DFT results

Crystal & Space group & System & Functional & Remark & Result \\
\hline
ZrTi3O8 & Cmmm & +3% [100]/[010] shear strain & SevenNet-l3i5 (machine-learned potential) & - & energy relative to the unstrained cell 1.261 meV/atom; shear stress 1.193 GPa \\
Ge2BiSbTe5 & Cm & +0.8% isotropic strain within the (001) plane & GGA-PBEsol & - & energy relative to the unstrained cell 1.080 meV/atom; mean in-plane stress, positive in tension 0.764 GPa \\
CoNiAl2 & Pmm2 & uniaxial strain ε = +1% along [001] & PET-MAD-S 1.6 (machine-learned potential) & - & energy relative to the unstrained cell 0.590 meV/atom; uniaxial stress, positive in tension 1.529 GPa \\
Ga2B3P5 & Imm2 & +1.2% uniaxial strain along [001] & GGA-PBEsol & - & energy relative to the unstrained cell 1.325 meV/atom; uniaxial stress, positive in tension 2.441 GPa \\
barium iron tantalate (Ba2FeTaO6) & P4/mmm & uniaxial strain ε = -1.2% along [100] & MACE-MPA-0 (machine-learned potential) & not the ground state & energy relative to the unstrained cell 1.396 meV/atom; uniaxial stress, positive in tension -2.717 GPa \\
TiNb3C2N2 & P3m1 & +0.5% isotropic strain within the (0001) plane & PET-OMat-S (machine-learned potential) & - & energy relative to the unstrained cell 0.946 meV/atom; mean in-plane stress, positive in tension 2.746 GPa \\
Al3As2Sb & Cm & +1% isotropic strain within the (001) plane & r²SCAN & - & energy relative to the unstrained cell 1.908 meV/atom; mean in-plane stress, positive in tension 1.217 GPa \\
Cd3Ga2SnO8 & Cm & -2% isotropic strain within the (100) plane & MACE-MPA-0 (machine-learned potential) & - & energy relative to the unstrained cell 6.654 meV/atom; mean in-plane stress, positive in tension -4.127 GPa \\
ScInNb2S4Se4 & - & sheet, in-plane εxx = εyy = +4% & PET-MAD-S 1.6 (machine-learned potential) & - & energy relative to the unstrained cell 22.30 meV/atom; mean in-plane stress, positive in tension 2.124 N/m \\
Sr2HfTiO6 & P4/m & -0.5% uniaxial strain along [001] & SevenNet-0 (machine-learned potential) & - & energy relative to the unstrained cell 0.284 meV/atom; uniaxial stress, positive in tension -1.388 GPa \\
In3AlP3As & P3m1 & uniaxial strain ε = +0.75% along [0001] & GFN1-xTB (tight binding) & - & energy relative to the unstrained cell 0.450 meV/atom; uniaxial stress, positive in tension 0.760 GPa \\
Ni5Al3 & Cmmm & -2% isotropic strain within the (001) plane & GGA-PBEsol & - & energy relative to the unstrained cell 9.058 meV/atom; mean in-plane stress, positive in tension -6.439 GPa \\
Na6SbBi & P-6m2 & +0.5% uniaxial strain along [1-100] & DFT-LDA & - & energy relative to the unstrained cell 0.108 meV/atom; uniaxial stress, positive in tension 0.193 GPa \\
InGa2AsSb2 & Cm & uniaxial strain ε = +1.6% along [100] & GGA-PBEsol & - & energy relative to the unstrained cell 1.907 meV/atom; uniaxial stress, positive in tension 1.391 GPa \\
MnFe & P4/nmm & +0.75% isotropic strain within the (001) plane & MEAM (force field) & - & energy relative to the unstrained cell 0.783 meV/atom; mean in-plane stress, positive in tension 1.362 GPa \\
CuAu-ordered Ga2PAs & - & uniaxial strain ε = +1% along [001] & GFN1-xTB (tight binding) & - & energy relative to the unstrained cell 0.465 meV/atom; uniaxial stress, positive in tension 0.652 GPa \\
4H-carborundum & - & -0.8% isotropic strain within the (11-20) plane & EDIP (force field) & - & energy relative to the unstrained cell 2.031 meV/atom; mean in-plane stress, positive in tension -3.952 GPa \\
β-quartz silicon(IV) oxide & - & -1% isotropic strain within the (0001) plane & non-SCC DFTB (tight binding) & - & energy relative to the unstrained cell 1.119 meV/atom; mean in-plane stress, positive in tension -1.375 GPa \\
wolframite-type magnesium wolframate & - & under biaxial strain of +1.6% in the (100) plane, other dimensions fixed & AM05 & - & energy relative to the unstrained cell 5.617 meV/atom; mean in-plane stress, positive in tension 4.811 GPa \\
Ti8CN3 & P2/m & uniaxial strain ε = +4.5% along [010] & PET-MAD-S 1.6 (machine-learned potential) & - & energy relative to the unstrained cell 23.95 meV/atom; uniaxial stress, positive in tension 13.01 GPa \\
alpha-aluminum(III) oxide & - & -2.4% isotropic strain within the (0001) plane & MACE-MPA-0 (machine-learned potential) & - & energy relative to the unstrained cell 18.12 meV/atom; mean in-plane stress, positive in tension -14.44 GPa \\
VMnAl2B2 & Amm2 & -1% isotropic strain within the (001) plane & PET-OMat-S (machine-learned potential) & - & energy relative to the unstrained cell 2.173 meV/atom; mean in-plane stress, positive in tension -3.300 GPa \\
GaAlN2 & R-3m & -1% isotropic strain within the (0001) plane & GGA-PBEsol & - & energy relative to the unstrained cell 3.762 meV/atom; mean in-plane stress, positive in tension -6.745 GPa \\
FeAl & Pm-3m & -1% biaxial strain in the (110) plane & MEAM (force field) & - & energy relative to the unstrained cell 1.838 meV/atom; mean in-plane stress, positive in tension -2.420 GPa \\
MgZnO2 & R3m & ε = +2.4% along [11-20], all other strain components zero & DFT-LDA & - & energy relative to the unstrained cell 4.600 meV/atom; uniaxial stress, positive in tension 5.183 GPa \\
TlSe-type InGaSe2 & - & +0.75% isotropic strain within the (110) plane & DFT-LDA & - & energy relative to the unstrained cell 0.658 meV/atom; mean in-plane stress, positive in tension 0.579 GPa \\
GeSi3 & Imm2 & +1.5% isotropic strain within the (010) plane & SevenNet-0 (machine-learned potential) & - & energy relative to the unstrained cell 4.391 meV/atom; mean in-plane stress, positive in tension 2.147 GPa \\
In2GaSb3 & P3m1 & ε = -3% along [0001], all other strain components zero & SevenNet-l3i5 (machine-learned potential) & - & energy relative to the unstrained cell 5.370 meV/atom; uniaxial stress, positive in tension -1.684 GPa \\
Mn2Fe2Co & Cm & +1.2% biaxial strain in the (001) plane & MEAM (force field) & - & energy relative to the unstrained cell 1.911 meV/atom; mean in-plane stress, positive in tension 2.067 GPa \\
HgZn3Se2Te2 & P3m1 & -3% isotropic strain within the (0001) plane & Stillinger-Weber (force field) & - & energy relative to the unstrained cell 19.52 meV/atom; mean in-plane stress, positive in tension -4.212 GPa \\
LuAlO3 & P63/mmc & -1.5% biaxial strain in the (10-10) plane, other dimensions held & PET-OMAD-S (machine-learned potential) & - & energy relative to the unstrained cell 6.846 meV/atom; mean in-plane stress, positive in tension -6.274 GPa \\
In2Ga3P5 & R3m & -1.5% isotropic strain within the (0001) plane & GFN1-xTB (tight binding) & - & energy relative to the unstrained cell 4.796 meV/atom; mean in-plane stress, positive in tension -2.210 GPa \\